formula & case & theory & remark & infrared intensity (per cell, field normal to the surface) [km/mol] \\
\hline
a-SiO$_2$ terminated by OH at an areal density of 4.1 nm⁻² & band of the rock of CH3 bonded to Si (mixed with the torsion of OH bonded to Si; the 2nd highest in wavenumber of 3 such; one mode per cell) at the reacting site after the step O-H* + SiMe3(OMe) → O-SiMe2(OMe)* + CH4, in-plane cell area of 1.5 nm² & r2SCAN+rVV10 & not checked against measurements; one small patch, and a learned potential made the glass; the product may have lower forms & 27 \\
Si(110) with adsorbed H covering the rest of the surface & band of the antisymmetric C-H stretch of CH3 bonded to Si (2 modes per cell) at the reacting site after the step SiH3CH3(g) → SiH2CH3* + H* (at two bonded surface atoms (bare Si and bare Si)), in-plane cell area of 1.3 nm² & r2SCAN+rVV10 & not checked against measurements; the product may have lower forms & 2.4 \\
β-Si$_3$N$_4$(0001) surface terminated with 6.0 NH$_2$ and 6.0 NH per nm² & band of the wag of CH2 bonded to C and N (mixed with the umbrella of CH3 bonded to C; one mode per cell) at the reacting site after the step N-Hf(NH2)(NEtMe)2* + NH3 → N-Hf(NH2)2(NEtMe)* + HNEtMe (earlier: Hf(NEtMe)4 binds at N-H and loses NEtMe as HNEtMe, then NH3 replaces the grafted group's NEtMe with NH2, releasing HNEtMe), in-plane cell area of 1.5 nm² & DFT-PBEsol & not checked against measurements; the product may have lower forms & 0.7 \\
a-InGaZnO$_4$ terminated by OH at an areal density of 6.9 nm⁻² & band of the antisymmetric Si-H stretch of SiH2 bonded to two O (one mode per cell) at the reacting site after the step O-SiH3* + H2O → O-SiH2(OH)* + H2 (earlier: SiH3(NiPr2) binds at O-H and loses NiPr2 as HNiPr2), in-plane cell area of 1.2 nm² & rev-vdW-DF2 & not checked against measurements; one small patch, and a learned potential made the glass; the product may have lower forms & 57 \\
bare molybdenum (110) substrate & band of the in-plane vibration of H bonded to three Mo (mixed with the up-and-down vibration of H bonded to three Mo; the higher in wavenumber of 2 such; one mode per cell) at the reacting site after the step aniline → NHPh* + H* (aniline dissociates at a bond to H), in-plane cell area of 1.1 nm² & DFT-PBEsol & not checked against measurements; the product may have lower forms & 0.1 \\
hydroxylated ($\bar{1}$11)-oriented monoclinic HfO$_2$ surface with 2.3 × 10¹⁴ terminal and 2.3 × 10¹⁴ bridging OH per cm² & band of the bend of OH bonded to Hf (one mode per cell) at the reacting site before the step O-H* + MoOCl4 → O-MoOCl3* + HCl, in-plane cell area of 1.3 nm² & rev-vdW-DF2 & not checked against measurements; other bonds also changed, which the equation doesn't show & 21 \\
bare iridium (111) substrate & band of the bend of CH bonded to two C and Co (mixed with the C-C stretch of CH bonded to two C and Co; the highest in wavenumber of 6 such; 2 modes per cell) at the reacting site after the step CoCp(CO)2 → Co(C5H5)(CO)* + CO*, in-plane cell area of 1.0 nm² & DFT-PBEsol & not checked against measurements; the product may have lower forms & 0.5 \\